formula & space group & functional & transverse speed of sound in a polycrystal [km/s] & elastic Debye temperature [K] \\
\hline
Cu4CdHgI8 & Amm2 & GFN1-xTB (tight binding) & 1.419 & 146.1 \\